Calculated properties

1. La2O3 (0001) facet (hexagonal phase, hydroxylated with OH, rearranged) after an areal HCl uptake of 3.3 nm⁻², 1.20 nm² cell: r2SCAN+rVV10 (remark: a rebuilt layer, which a real surface needn't reach; from a provisional projection) mean Cl-La ICOHP for added chlorine bonded to 2 La -2.48 eV, mean BO(Cl–La) by ICOBI, added Cl bonded to 2 La 0.41